First-principles data

[HSEsol+SOC] (112̄0) Sc₂PBi surface (P6₃/mmc), film thickness 5.7 Å (remark: doubtful: this k-mesh is coarse for a metal): ionization potential = 4.21 eV
[r2SCAN+D3(BJ)-ATM] BaV3O8 (P21/m), Cl substituting for O (site 6 of 6), 6.25% Cl: net spin moment of the cell = 3 μB, largest spin moment on one atom = 0.762 μB
[HLE16] (112̄0) BaVAsO₆ surface (P312), film thickness 10.0 Å: ionization potential = 8.94 eV
[DFT-LDA] IrNi (R-3m), Pt substituting for Ni, 1 in 16 (remark: doubtful: it includes the strain energy of another functional's geometry): substitution energy = 0.11 eV
[r2SCAN meta-GGA] WPd2Ag (P4/mmm), neutral Ag vacancy, 32-atom cell: mean outward shift of the defect site's first shell of neighbours = -0.034 Å, largest shift of a host atom = 0.103 Å
[r2SCAN meta-GGA] Au₄In₃Sn₂Sb (P3m1), neutral Au vacancy (V_Au) (next to 1 Au, 4 In and 3 Sn), supercell size: 30 atoms: density of states within about 0.4 eV of the Fermi level = 0.383 states/eV per atom
[GGA-PBEsol] Ta2Co2AlSb (I-42d), (110) surface, 10.2 Å film: surface energy = 2.55 J/m²
[r2SCAN meta-GGA] IrAl₅ (I4/mcm), neutral interstitial Kr atom (Krᵢ), iridium-rich, 24 atoms/cell: formation energy = 6.58 eV
[DFT-LDA] Zr₂GaN (P6₃/mmc), Pb at the Zr position (Pb_Zr), 1/16 substitution (remark: doubtful: it includes the strain energy of another functional's geometry): substitution energy = 3.91 eV
[PET-OMAD-S (machine-learned potential)] Cd₃ZnTe₄ (Pmc2₁): bulk modulus = 42 GPa
[r2SCAN meta-GGA] Y4SiSb2 (I-42d), Pb substituting for Sb, 1 in 8: density of states within about 0.4 eV of the Fermi level = 0.746 states/eV per atom
[DFT-LDA] Pt4Pd3 (Immm), (010) surface, 5.9 Å film: work function = 5.70 eV
[MS1] Cs₂MnF₅ (P4/mmm) (remark: not the ground state): largest spin moment on one atom = 3.703 μB
[GGA-PBEsol] (112̄0) MgCuP surface (P6₃mc), film thickness 3.9 Å: surface energy = 1.15 J/m²
[SOGGA11] NbV₂W₉ (Immm): volume = 15.9 Å³ per atom
[GGA-PBEsol] Fr₄Zn₂Cd₂SbAs₃ (Imm2): energy of mixing from Fr2ZnCdAs2 and Fr2ZnCdSb2 in the P-6m2 structure = 21.75 meV/atom